DFT results

Task: estimate the r2SCAN+rVV10 result for Al2Ni2PtCo in #99.
Answer: density of electronic states g(E) within roughly 0.4 eV on either side of the Fermi level 0.652 states/eV per atom, spin polarization around the Fermi energy -26.85 % and max. atomic spin moment m_s 1.673 μ_B